First-principles data

As₄SiS₈ [F-43m, No. 216]; HSE06 hybrid DFT; calculated band gap Eg 1.59 eV
ScAl₂CNO [R-3m, No. 166], under uniaxial strain of +3% in the [11-20] direction, other dimensions fixed; r2SCAN meta-GGA; mean distance to the closest neighbouring atom 1.975 angstrom; shortest O nearest-neighbour distance 1.860 angstrom; maximum distance from O to its first-shell neighbors 1.860 angstrom
strontium ruthenium oxide (SrRu₂O₆) [P-31m, No. 162], (0001) plane strained biaxially by -4.5%, remaining dimensions unchanged; DFT-LDA; strain energy 66.49 meV per atom; average in-plane stress (tensile positive) -19.50 GPa
CdSO₄ [Cmcm, No. 63], in the MgSO₄ lattice; DSH; calculated direct band gap 8.496 eV